With r2SCAN+rVV10, we obtain for the reaction Ru(tmm)(CO)3 → Ru(tmm)(CO)2* + CO* (Ru(tmm)(CO)3 = tricarbonyl(trimethylenemethane)ruthenium) on clean Cu(100) (1.01 nm² supercell) a d_TS(Ru–C) of the bond cleaved in the reaction of 2.69 Å, a lower bound on the imaginary frequency along the reaction coordinate at the transition state of 146 1/cm and a ΔZPE‡ relative to the separated reactants of -0.13 eV. Calculations on the reaction Ru(dmbd)(CO)3 → Ru(dmbd)(CO)2* + CO* (Ru(dmbd)(CO)3 = tricarbonyl(2,3-dimethylbutadiene)ruthenium) on NiSi(010) (bare, space group Pnma, shortest axis b) (1.13 nm² supercell) with r2SCAN+rVV10 (remark: the slab has a lower form) yield a d_TS(Ru–C) of the bond cleaved in the reaction of 2.76 Å, a lower bound on the imaginary frequency along the reaction coordinate at the transition state of 118 1/cm and a ΔZPE‡ relative to the separated reactants of -0.03 eV.